Simulation summary

yavapaiite-type HfBaP₂O₈ by MS-B86bl => calculated widest gap near the Fermi level 5.380 eV, calculated gap between filled and empty levels 5.380 eV
MgIn2HfO6 (space group R3), neutral H interstitial, 40-atom cell by optB86b-vdW => calculated widest gap near the Fermi level 2.475 eV, calculated gap between filled and empty levels 0.000 eV
Y2Si2O7 (space group P21/m), B substituting for Si (site 1 of 2), 1 in 8 by HISS => calculated widest gap near the Fermi level 4.488 eV, calculated gap between filled and empty levels 3.336 eV, net spin moment of the cell 1 μB, largest spin moment on one atom 0.396 μB
ordered Hg₀.₃₇₅Zn₀.₆₂₅S₀.₆₂₅Se₀.₃₇₅ (space group #156), neutral Hg-site vacancy (site 3 of 3), 48-atom host supercell by r2SCANh (remark: doubtful: the k-mesh, or the interpolation on it, may be too coarse) => calculated widest gap near the Fermi level 0.424 eV, net spin moment of the cell 0.000 μB, largest spin moment on one atom 0.113 μB
ordered CdS₀.₃₇₅Se₀.₆₂₅ (space group #156), neutral Cd-site vacancy (site 5 of 8), 48-atom host supercell by DFT-PBEsol (remark: doubtful: the moment doesn't fit the electron count, so bands are partly filled on this k-mesh) => calculated widest gap near the Fermi level 0.425 eV, calculated gap between filled and empty levels 0.000 eV
Zn₃Cd₂MgTe₆ (space group #6), neutral Te-site vacancy (site 4 of 6), 24-atom host supercell by DFT-r2SCAN => calculated widest gap near the Fermi level 1.484 eV, calculated gap between filled and empty levels 1.484 eV
IrAsTe (space group #31), neutral As-site vacancy, 24-atom host supercell by M08-HX (remark: doubtful: a missing or small moment may come from starting with too little spin, or none) => calculated widest gap near the Fermi level 0.630 eV, calculated gap between filled and empty levels 0.000 eV, net spin moment of the cell 0.000 μB, largest spin moment on one atom 0.000 μB
geikielite (magnesium titanate) (space group #148), Au substituting for Mg, on 1 of 8 sublattice sites by AM05 => calculated widest gap near the Fermi level 1.458 eV, calculated gap between filled and empty levels 0.281 eV [expt.: undoped MgTiO3 (R-3): band gap 3.7 eV (298 K)]